Calculated properties

Within r2SCAN, Bi2 K4 Mg1 in R3̄m (temperature: 300) is found to have a lattice thermal conductivity along c at 300 K by the Boltzmann equation in r2SCAN of 0.72 W/(m K). Al4 C7 Si4 in R3̄m (temperature: 300) was studied in r2SCAN, where its lattice thermal conductivity along c at 300 K by the Boltzmann equation in r2SCAN equals 43.46 W/(m K).